DFT results

At the r²SCAN+rVV10 level, sulfur (space group P3₂21, trigonal) shows an electron effective mass for density of states calculations of 2.0 m0, an effective density of states in the conduction band at 300 K of 7.2e+19 cm⁻³, a gap to the next-higher conduction band of 0.24 eV, a hole effective mass mh* of 1.7 m0, a density-of-states mass md* for holes of 3.0 m0 and an effective density of states for holes at T = 300 K of 1.3e+20 cm⁻³.
At the DFT (r2SCAN) level, BaNiH₆ (barium nickel hydride) (space group R3̄m, rhombohedral) shows an electron effective mass for density of states calculations of 1.3 m0, an effective density of states in the conduction band at 300 K of 3.9e+19 cm⁻³, a gap to the next-higher conduction band of 3.13 eV, a hole effective mass mh* of 1.2 m0, a density-of-states mass md* for holes of 1.4 m0 and an effective density of states for holes at T = 300 K of 4.3e+19 cm⁻³.
At the DFT (r2SCAN) level, AcPa₂NpO₈ (actinium protactinium neptunium oxide) (space group I4̄m2, tetragonal) shows an electron effective mass for density of states calculations of 3.3 m0, an effective density of states in the conduction band at 300 K of 1.5e+20 cm⁻³, a gap to the next-higher conduction band in the same spin channel of 0.05 eV, a hole effective mass mh* of 6.3 m0, a density-of-states mass md* for holes of 8.4 m0 and an effective density of states for holes at T = 300 K of 6.1e+20 cm⁻³.
At the r²SCAN+rVV10 level, Rb₂ScPuS₄ (rubidium scandium plutonium sulfide) (space group P2/m, monoclinic) shows an electron effective mass for density of states calculations of 14 m0, an effective density of states in the conduction band at 300 K of 1.3e+21 cm⁻³, a gap to the next-higher conduction band in the same spin channel of 0.00 eV, a hole effective mass mh* of 25 m0, a density-of-states mass md* for holes of 8.9 m0 and an effective density of states for holes at T = 300 K of 6.7e+20 cm⁻³.
At the r²SCAN+rVV10 level, PdSnTe3 (space group C2/m) shows an electron effective mass for density of states calculations of 1.5 m0, an effective density of states in the conduction band at 300 K of 4.5e+19 cm⁻³, a gap to the next-higher conduction band of 0.24 eV, a hole effective mass mh* of 0.83 m0, a density-of-states mass md* for holes of 1.3 m0 and an effective density of states for holes at T = 300 K of 3.7e+19 cm⁻³.
According to DFT (r2SCAN), NaInGe₂O₆ pyroxene has an electron effective mass for density of states calculations of 0.34 m0, an effective density of states in the conduction band at 300 K of 4.9e+18 cm⁻³, a gap to the next-higher conduction band of 2.78 eV, a hole effective mass mh* of 3.9 m0, a density-of-states mass md* for holes of 6.7 m0 and an effective density of states for holes at T = 300 K of 4.4e+20 cm⁻³.
At the r²SCAN+rVV10 level, C9H5Cl2NO (space group P2/c) shows an electron effective mass for density of states calculations of 4.6 m0, an effective density of states in the conduction band at 300 K of 2.5e+20 cm⁻³, a gap to the next-higher conduction band of 0.00 eV, a hole effective mass mh* of 6.5 m0, a density-of-states mass md* for holes of 6.1 m0 and an effective density of states for holes at T = 300 K of 3.8e+20 cm⁻³.
According to DFT (r2SCAN), BaSr₃Np₂N₆ (barium strontium neptunium nitride) (space group C2/m, monoclinic) has an electron effective mass for density of states calculations of 0.75 m0, an effective density of states in the conduction band at 300 K of 1.6e+19 cm⁻³, a gap to the next-higher conduction band in the same spin channel of 0.53 eV, a hole effective mass mh* of 13 m0, a density-of-states mass md* for holes of 9.3 m0 and an effective density of states for holes at T = 300 K of 7.2e+20 cm⁻³.
At the DFT (r2SCAN) level, Mg₃ZrTi₂N₆ (magnesium zirconium titanium nitride) (space group C2/m, monoclinic) shows an electron effective mass for density of states calculations of 0.90 m0, an effective density of states in the conduction band at 300 K of 2.1e+19 cm⁻³, a gap to the next-higher conduction band of 0.87 eV, a hole effective mass mh* of 0.58 m0, a density-of-states mass md* for holes of 1.1 m0 and an effective density of states for holes at T = 300 K of 2.9e+19 cm⁻³.
At the DFT (r2SCAN) level, Sr₄BiO₇ (strontium bismuth oxide) (space group P2₁, monoclinic) shows an electron effective mass for density of states calculations of 6.1 m0, an effective density of states in the conduction band at 300 K of 3.8e+20 cm⁻³, a gap to the next-higher conduction band in the same spin channel of 0.00 eV, an absolute energy difference between the majority- and minority-spin conduction band edges of 1.65 eV, a hole effective mass mh* of 4.9 m0 and a density-of-states mass md* for holes of 4.9 m0.
According to r²SCAN+rVV10, C₃H₁₂N₁₂O₂ (space group P1̄, triclinic) has an electron effective mass for density of states calculations of 9.0 m0, an effective density of states in the conduction band at 300 K of 6.7e+20 cm⁻³, a gap to the next-higher conduction band of 0.03 eV, a hole effective mass mh* of 11 m0, a density-of-states mass md* for holes of 11 m0 and an effective density of states for holes at T = 300 K of 9.5e+20 cm⁻³.
According to r²SCAN+rVV10, RbLiPuS₃ (rubidium lithium plutonium sulfide) (space group Cmcm, orthorhombic) has an electron effective mass for density of states calculations of 9.5 m0, an effective density of states in the conduction band at 300 K of 7.3e+20 cm⁻³, a gap to the next-higher conduction band in the same spin channel of 0.00 eV, an absolute energy difference between the majority- and minority-spin conduction band edges of 1.17 eV, a hole effective mass mh* of 1.5 m0 and a density-of-states mass md* for holes of 3.5 m0.
According to r²SCAN+rVV10, KCoUSe₃ (potassium cobalt uranium selenide) (space group Cmcm, orthorhombic) has an electron effective mass for density of states calculations of 3.3 m0, an effective density of states in the conduction band at 300 K of 1.5e+20 cm⁻³, a gap to the next-higher conduction band in the same spin channel of 0.02 eV, a hole effective mass mh* of 7.5 m0, a density-of-states mass md* for holes of 9.6 m0 and an effective density of states for holes at T = 300 K of 7.4e+20 cm⁻³.
At the r²SCAN+rVV10 level, C₁₀H₁₃BrO₂ (space group P2₁, monoclinic) shows an electron effective mass for density of states calculations of 13 m0, an effective density of states in the conduction band at 300 K of 1.2e+21 cm⁻³, a gap to the next-higher conduction band of 0.00 eV, a hole effective mass mh* of 14 m0, a density-of-states mass md* for holes of 9.8 m0 and an effective density of states for holes at T = 300 K of 7.7e+20 cm⁻³.
At the r²SCAN+rVV10 level, BaCu2Sb2Se6 (space group P-1) shows an electron effective mass for density of states calculations of 0.93 m0, an effective density of states in the conduction band at 300 K of 2.3e+19 cm⁻³, a gap to the next-higher conduction band of 0.59 eV, a hole effective mass mh* of 1.1 m0, a density-of-states mass md* for holes of 2.9 m0 and an effective density of states for holes at T = 300 K of 1.2e+20 cm⁻³.
According to r²SCAN+U, tetragonal potassium manganese fluoride (space group I4/mcm, tetragonal) has an electron effective mass for density of states calculations of 0.52 m0, an effective density of states in the conduction band at 300 K of 9.5e+18 cm⁻³, a gap to the next-higher conduction band in the same spin channel of 1.51 eV, a hole effective mass mh* of 11 m0, a density-of-states mass md* for holes of 28 m0 and an effective density of states for holes at T = 300 K of 3.7e+21 cm⁻³.